Computed values

r2SCAN+rVV10 predicts that a two-dimensional structure of rhombohedral ordered NiTe0.5Se1.5 in R-3m, rhombohedral (2-layer slab) has a DOS within ~0.2 eV of E_F of 0.446 states/eV per atom. PBEsol+SOC predicts that the (100) surface of NpAs2 in P4/nmm (5.9 Å film) has a DOS within ~0.2 eV of E_F of 1.819 states/eV per atom, a maximum local spin moment of 3.006 μB and a max. abs. orbital moment on a single atom of 3.338 μB. PBEsol predicts that the (001) surface of Zr2In in C2/m (20.7 Å film) has a DOS within ~0.2 eV of E_F of 0.892 states/eV per atom. PBEsol gives orthorhombic HfPd8Al2(001) in Immm, orthorhombic (12.2 Å thick layer) a DOS within ~0.2 eV of E_F of 0.329 states/eV per atom. PBEsol predicts that a (110)-oriented slab of ScPd (ca. 9 Å thick) has a DOS within ~0.2 eV of E_F of 0.821 states/eV per atom. PBEsol predicts that trigonal LaIrSbO6(11-20) in P312, trigonal (10.6 Å thick layer) has a DOS within ~0.2 eV of E_F of 0.379 states/eV per atom, a degree of spin polarisation around E_F of -61.10 % and a maximum local spin moment of 0.513 μB. r2SCAN+SOC gives trigonal InSnSb in P3m1, trigonal a DOS within ~0.2 eV of E_F of 0.372 states/eV per atom and a mean carrier speed at the Fermi energy of 8.658 10⁵ m/s. r2SCAN gives a (110)-oriented slab of GdPtSi (ca. 7 Å thick, outermost platinum exchanged for palladium) a DOS within ~0.2 eV of E_F of 0.554 states/eV per atom, a degree of spin polarisation around E_F of 14.32 % and a maximum local spin moment of 6.858 μB.